DFT results

Ta₇Mo intermetallic [I4/mmm, tetragonal], +1% biaxial strain in the (001) plane / TM / density of states N(E) averaged over approximately E_F ± 0.2 eV 1.185 states/eV per atom / avg. in-plane stress (+ = tension) 2.352 GPa